compound; symmetry; method; phonon-limited resistivity at 300 K along the best direction in r2SCAN [μΩ cm]
Ir3La6O; Cmc2_1; r²SCAN; 209.01